Simulation summary

We ran PET-MAD-S 1.6 (machine-learned potential) on InAu2Sb (P-6m2) and found that its bulk modulus is 84 GPa.

We ran r²SCAN+rVV10 on carborundum (P-6m2) and found that its computed minimum direct band gap is 2.235 eV. In experiments on SiC (3C, F-43m), the smallest direct gap is 6.0 eV (298 K).

When PtTe (P42/mmc) is calculated with GGA-PBEsol, the θ_D from the mean sound velocity is 140.3 K.

When CsRbCl2 (P4/mmm) is calculated with GGA-PBEsol, the isotropic shear modulus μ (Hill approximation) is 7.33 GPa, the modulus of elasticity (Hill average) is 18.99 GPa, the maximum zone-centre phonon frequency ω_max of the modelled cell is 128.3 1/cm, the ΔE_mix vs. Fm-3m RbCl and Fm-3m CsCl is 11.13 meV per atom, the ν (Hill average) is 0.296 and the longitudinal wave velocity of the polycrystalline aggregate is 2.841 km/s.

When TaMoN (P3m1) (cell parameters taken from HfMoN) is calculated with GGA-PBE, the DOS near E_F (about ±0.2 eV) is 0.676 states/eV per atom and the mean Fermi speed is 5.033 10⁵ m/s.

We ran PBEsol+D3(BJ) on calcite CaCO3 (R-3c) (+1.6% biaxial strain in the (0001) plane) and found that its computed band gap is 5.0 eV.

When LiYTe2 (R-3m) is calculated with PET-OMAD-S (machine-learned potential) (remark: without LO-TO splitting), the ω_max(Γ) is 228 1/cm.

When B1 calcium sulphide is calculated with HSE06+D3(BJ), the computed band gap is 3.3 eV. Experiment gives CaS (Fm-3m) a band gap of 4.41 eV.

When rock-salt rubidium chloride (P = 2 GPa) is calculated with GGA-PBE (remark: doubtful), the average linear thermal expansion coefficient at 300 K is 23.28 ×10⁻⁶ K⁻¹ and the Grüneisen γ(300 K) is 1.381. Experimentally, RbCl (Fm-3m) at ambient pressure has a linear thermal expansion coefficient of 35.9 10⁻⁶/K (298 K). Experimentally, RbCl (rock salt, Fm-3m) at ambient pressure has a Grüneisen parameter of 1.609 (295 K).

We ran DFT-LDA on cubic zinc telluride and found that its E_f is -0.4 eV/atom. When ZnTe (F-43m) is measured, the formation enthalpy is -28.5 kcal/mol (298 K).

When delta-AuSn (P63/mmc) (-1.6% equibiaxial strain in (11-20)) is calculated with PET-MAD-S 1.6 (machine-learned potential), the E_strain is 3.551 meV per atom and the mean in-plane stress (negative in compression) is -1.571 GPa.

When ordered YAs0.75P0.25 (Pm-3m) is calculated with GGA-PBEsol, the isotropic shear modulus μ (Hill approximation) is 56.75 GPa, the modulus of elasticity (Hill average) is 139.2 GPa, the maximum zone-centre phonon frequency ω_max of the modelled cell is 237.7 1/cm, the ΔE_mix vs. Fm-3m YAs and Fm-3m YP is 7.106 meV per atom, the ν (Hill average) is 0.226 and the longitudinal wave velocity of the polycrystalline aggregate is 5.429 km/s.

When kotulskite (palladium monotelluride) (P63/mmc) is calculated with r²SCAN, the DOS near E_F (about ±0.2 eV) is 0.491 states/eV per atom, the mean Fermi speed is 5.917 10⁵ m/s, the direction-averaged Drude plasma frequency is 5.634 eV, the free-carrier plasma energy in the ab plane is 5.088 eV, the c-axis Drude plasma frequency is 6.592 eV and the directionally averaged resistivity–mean free path product is 10.45 10⁻¹⁶ Ω m².

When antiperovskite rubidium auride oxide is calculated with PBE0@PBE, the computed minimum direct band gap is 2.206 eV.

We ran r²SCAN on cubic caesium silver bismuth chloride and found that its CBM effective mass is 0.38 m_0.

We ran DFT-LDA on TaMo (Cmmm) and found that its DOS near E_F (about ±0.2 eV) is 0.620 states/eV per atom and its mean Fermi speed is 7.381 10⁵ m/s.